[r2SCAN+U] NiGa2TeO6 (C2/c), at 600 kelvin: intragrain lattice thermal conductivity along a for a grain size of 100 nm = 2.5 W/(m·K), lattice thermal conductivity κ_L of an individual 100 nm crystallite along the b axis = 2.4 W/(m·K), c-axis lattice thermal conductivity of a single 100 nm grain = 4.0 W/(m·K)
[r2SCAN+rVV10] Bi2Se3 (P21/m), at 300 K: intragrain lattice thermal conductivity along a for a grain size of 100 nm = 0.48 W/(m·K), lattice thermal conductivity κ_L of an individual 100 nm crystallite along the b axis = 1.1 W/(m·K), c-axis lattice thermal conductivity of a single 100 nm grain = 0.55 W/(m·K)